Simulation summary

r2SCAN+rVV10 gives non-crystalline 56.2In2O3-43.8MgO (mol%) (remark: a learned potential made the glass) a harmonic vibrational heat capacity per unit mass at 500 K of 0.481 kJ/(kg K) and a harmonic vibrational heat capacity per unit mass at 600 K of 0.495 kJ/(kg K).
r2SCAN+rVV10 gives non-crystalline 50.4Ta2O5-49.6HfO2 (mol%) (remark: a learned potential made the glass) a dielectric constant (electronic part) of 4.28 and a relative permittivity εr (static) of 19.2.
r2SCAN+rVV10 gives non-crystalline Ge33As30Sb6Te31 (remark: a learned potential made the glass) a harmonic vibrational heat capacity per unit mass at 500 K of 0.263 kJ/(kg K) and a harmonic vibrational heat capacity per unit mass at 600 K of 0.264 kJ/(kg K).
r2SCAN+rVV10 gives non-crystalline 69.3ZrO2-30.7Ta2O5 (mol%) (remark: a learned potential made the glass) an average Z*(O) of -2.54 e, an average Z*(Ta) of 6.00 e and an average Z*(Zr) of 5.39 e.
r2SCAN+rVV10 gives amorphous Sb12Ge7Se81 (remark: a learned potential made the glass; its conductivities tend to be high) a Cahill–Pohl κ_min at room temperature of 0.24 W/m·K, a Cahill–Pohl κ_min in the high-temperature limit of 0.25 W/m·K, a longitudinal sound velocity vl of 2.10 km s⁻¹ and a shear wave velocity of 1.12 km s⁻¹.
r2SCAN with HSE06's shift gives non-crystalline B40C20H40 (density 1.297 g/cm³) (remark: a learned potential made the glass; this method failed a lab check: refractive index) an index of refraction at 633 nm of 1.963.
r2SCAN+rVV10 gives non-crystalline 82.4ZnO·7In2O3·10.7SiO2 (remark: a learned potential made the glass; this method failed its lab check; its conductivities tend to be low) an Allen–Feldman κ at 100 K of 0.437 W/m·K, an Allen–Feldman κ at 150 K of 0.549 W/m·K, an Allen–Feldman κ at 200 K of 0.623 W/m·K, an Allen–Feldman κ at 250 K of 0.672 W/m·K, an Allen–Feldman κ at 400 K of 0.746 W/m·K and an Allen–Feldman κ at 500 K of 0.768 W/m·K.
r2SCAN with HSE06's shift predicts that non-crystalline As44Te37S19 (remark: a learned potential made the glass) has an index of refraction at 1550 nm of 3.710.
r2SCAN with HSE06's shift gives non-crystalline Ge6As22Te72 (remark: a learned potential made the glass; this method failed a lab check: Tauc gap, between like materials) a theoretical Tauc bandgap Eg of 0.695 eV.
r2SCAN+rVV10 gives non-crystalline 81ZrO2·19BaO (remark: a learned potential made the glass) a harmonic vibrational heat capacity per unit mass at 100 K of 0.179 kJ/(kg K), a harmonic vibrational heat capacity per unit mass at 150 K of 0.269 kJ/(kg K), a harmonic vibrational heat capacity per unit mass at 200 K of 0.338 kJ/(kg K), a harmonic vibrational heat capacity per unit mass at 250 K of 0.388 kJ/(kg K), a harmonic vibrational heat capacity per unit mass at room temperature of 0.423 kJ/(kg K) and a harmonic vibrational heat capacity per unit mass at 400 K of 0.467 kJ/(kg K).
DFT-r2SCAN predicts that non-crystalline 64.9HfO2-32SiO2-3.1Al2O3 (mol%) (remark: a learned potential made the glass) has a DC dielectric constant of 11.468.
DFT-r2SCAN gives Os_In in melt-quenched amorphous O-In-Ga-Zn (14.3 at.% In, 14.3 at.% Ga and 14.3 at.% Zn, balance O) (mean value for the sites sampled) (remark: the same calculation in HSE06 failed its lab check; a learned potential made the glass) a (+3/+2) level relative to the valence band maximum of 0.31 eV, a (+2/+1) level relative to the valence band maximum of 1.36 eV, a (+1/0) level relative to the valence band maximum of 2.22 eV and a (+1/−1) level relative to the valence band maximum of 2.47 eV.